Calculations on a surface Mo atom (bonded to 10 Mo, and to 2 C and O of the adsorbate; 0.1 Å above the adsorbate-free surface's top heavy atom) beside intact adsorbed 2,2,6,6-tetramethyl-3,5-heptanedione (enol) on clean Mo(110) surface (coverage 0.65 × 10¹⁴ cm⁻²) with r2SCAN ΔSCF on r2SCAN+rVV10 geometries (remark: its lab check passed, but had no case like this) yield a Mo 3d5/2 binding energy (referenced to the Fermi level, calibrated to one measured line) of 227.77 eV, a Mo 3d5/2 CLS relative to the substrate component of -0.13 eV, a Mo 3d5/2 XPS shift due to initial-state effects, measured from the substrate's own peak of 0.00 eV and a ΔBE_final(Mo 3d5/2) vs. substrate peak of -0.13 eV. With HSE06 ΔSCF on r2SCAN+rVV10 geometries, we obtain for a Mo atom (bonded to 2 O and 2 Cl, and to O of the surface) of intact adsorbed MoO2Cl2 on aminated monoclinic HfO2(001), with 3.8 bridging NH2 and 3.8 bridging OH per nm² (coverage 0.95 per nm²) (remark: its lab check passed, but had no case like this; the surface is metastable, as it has a lower form; its calibration, in a metal, may not carry over; less sure, as electrons probably drifted into a level that the hole pulls down; functionals disagree widely; less sure for a transition metal in a compound) a Mo 3d5/2 BE (vs. E_vac of the adsorbate-free surface, one-point calibration to experiment) of 237.63 eV. Calculations on a Mo atom (bonded to 8 C, and to 4 Ru of the surface) of intact adsorbed Mo(C6H6)2 on bare Ru(0001) (coverage 0.99 per nm²) with r2SCAN ΔSCF on r2SCAN+rVV10 geometries (remark: its lab check passed, but had no case like this; partly dissociated, with a bond stretched by over 18%; its calibration, in a metal, may not carry over; at best metastable, as a reacted form is lower; less sure for a transition metal in a compound) yield a Mo 3d5/2 binding energy (referenced to the Fermi level, calibrated to one measured line) of 227.96 eV. With r2SCAN ΔSCF on r2SCAN+rVV10 geometries, we obtain for a Mo atom (in C5MoO5; bonded to 4 C and O, and to 2 Pt of the surface) of reacted Mo(CO)6 (split into C5MoO5 (on Pt) and CO (on Pt)) on clean Pt(111) surface (coverage 0.94 × 10¹⁴ cm⁻²) (remark: its lab check passed, but had no case like this; its calibration, in a metal, may not carry over; other products may be lower; less sure for a transition metal in a compound) a Mo 3d5/2 binding energy (referenced to the Fermi level, calibrated to one measured line) of 227.72 eV. With r2SCAN ΔSCF on r2SCAN+rVV10 geometries, we obtain for a Mo atom (in C6MoO6; bonded to 6 C, and to 2 Ta of the surface) of reacted Mo(CO)6 (split into C5MoO5 (on Ta) and CO (on Ta)) on bare θ-TaN(0001), ending in Ta (coverage 1.12 per nm²) (remark: its lab check passed, but had no case like this; the surface is metastable, as it has a lower form; its calibration, in a metal, may not carry over; other products may be lower; less sure for a transition metal in a compound) a Mo 3d5/2 binding energy (referenced to the Fermi level, calibrated to one measured line) of 228.00 eV.